Compound & Symmetry & Case & Functional & Result & observed \\
\hline
GaP & R-3m & - & PBE0@PBE & calculated band-gap energy 2.1 eV & GaP (zinc blende, F-43m): band gap = 2.26 eV (indirect) \\
RuAg(11-20) & P-6m2 & thickness t = 8.1 Å & RPBE & density of states N(E) averaged over approximately E$_F$ ± 0.2 eV 1.007 states/eV per atom & - \\